Ti4WMn5 intermetallic in P4/mmm, #123 / PBEsol / elastic constant C13 103.7 GPa / elastic constant C33 354.1 GPa / elastic constant C44 61.74 GPa / maximum spin magnetic moment on a single atom 0.832 μ_B / VRH Poisson's ratio 0.308 / longitudinal sound speed in the polycrystalline material 6.045 km/s
Zn3Se2Te in P63mc / PBEsol / elastic constant C13 34.08 GPa / elastic constant C33 115.6 GPa / elastic constant C44 21.47 GPa / VRH Poisson's ratio 0.307
Co8Si (cobalt silicide) in I4/mmm, #139 / PBEsol / elastic constant C13 195.1 GPa / elastic constant C33 332.8 GPa / elastic constant C44 158.4 GPa / maximum spin magnetic moment on a single atom 1.427 μ_B / VRH Poisson's ratio 0.300 / longitudinal sound speed in the polycrystalline material 6.607 km/s
Rh2AgSi in P4/mmm / PBEsol / elastic constant C13 150.3 GPa / elastic constant C33 252.5 GPa / elastic constant C44 86.25 GPa / VRH Poisson's ratio 0.327 / longitudinal sound speed in the polycrystalline material 5.437 km/s / polycrystalline transverse sound velocity 2.756 km/s
InAl2P2As in P63mc / PBEsol / elastic constant C13 39.83 GPa / elastic constant C33 151.4 GPa / elastic constant C44 29.42 GPa / VRH Poisson's ratio 0.289 / Vickers hardness predicted by an empirical model 5.515 GPa / longitudinal sound speed in the polycrystalline material 5.753 km/s
GaAl2P2As in I-4m2 / LDA / elastic constant C13 64.30 GPa / elastic constant C33 128.3 GPa / elastic constant C44 59.56 GPa / VRH Poisson's ratio 0.270 / Vickers hardness predicted by an empirical model 7.044 GPa
Cs3Rb2AuBi2 intermetallic in R-3m, #166 / PBEsol / elastic constant C13 4.07 GPa / elastic constant C33 33.62 GPa / elastic constant C44 3.47 GPa / VRH Poisson's ratio 0.306 / longitudinal sound speed in the polycrystalline material 1.975 km/s / polycrystalline transverse sound velocity 1.045 km/s
Sc3InS6 in R3 / PBEsol / elastic constant C13 63.89 GPa / elastic constant C33 123.8 GPa / elastic constant C44 33.90 GPa / VRH Poisson's ratio 0.338
ScMnRuSi2 (scandium manganese ruthenium silicide) in I-4m2, #119 / PBEsol / elastic constant C13 119.6 GPa / elastic constant C33 273.4 GPa / elastic constant C44 75.26 GPa / maximum spin magnetic moment on a single atom 2.450 μ_B / VRH Poisson's ratio 0.309 / longitudinal sound speed in the polycrystalline material 6.712 km/s
Ta3In intermetallic in P4/mmm, #123 / SG4 / elastic constant C13 126.7 GPa / elastic constant C33 221.0 GPa / elastic constant C44 106.5 GPa / VRH Poisson's ratio 0.293 / longitudinal sound speed in the polycrystalline material 4.346 km/s / polycrystalline transverse sound velocity 2.352 km/s
TaRuCo2 intermetallic in I4/mmm, #139 / PBEsol / elastic constant C13 193.7 GPa / elastic constant C33 427.9 GPa / elastic constant C44 185.5 GPa / VRH Poisson's ratio 0.279 / longitudinal sound speed in the polycrystalline material 5.988 km/s / polycrystalline transverse sound velocity 3.313 km/s
V2FePt6 intermetallic in P-62m, #189 / PBEsol (remark: not the ground state) / elastic constant C13 162.3 GPa / elastic constant C33 471.3 GPa / elastic constant C44 68.33 GPa / maximum spin magnetic moment on a single atom 2.793 μ_B / VRH Poisson's ratio 0.337 / longitudinal sound speed in the polycrystalline material 4.745 km/s